We ran r²SCAN+rVV10 on a C atom (in C8H24N4Ta; bonded to 3 H and N; C-N 1.45 Å; one of 2 alike) of the adsorbed product of the step Ta(NMe2)5 → Ta(NMe2)4* + NMe2* on clean anatase-TiO2(101) slab (coverage 0.86 per nm²) (remark: the product may have lower forms) and found that its minimum C–H bond length is 1.08 Å, its distance from C to its farthest bonded H neighbor is 1.10 Å and its height h above the top non-H atom of the adsorbate-free slab is 4.2 Å.